Computed values

compound, system, theory, remark, conduction-band effective mass [m₀]
CdI2-type HfS2, shear strain of +3.38% between the [1-100] and [0001] directions, LAK, doubtful, 0.60